Calculated properties

Formula, System, Functional, Remark, Mean O-Si ICOHP for added oxygen bonded to 2 Si [eV], "Mean BO(O–Si) by ICOBI, added O bonded to 2 Si"
"initially bare Si0.5Ge0.5(100), with buckled dimers (p(2×2)), after adsorbing 3.3 O per nm²", 1.23 nm² cell, r²SCAN+rVV10, "a rebuilt layer, which a real surface needn't reach; from a provisional projection; one random arrangement of the alloy", -8.27, 0.75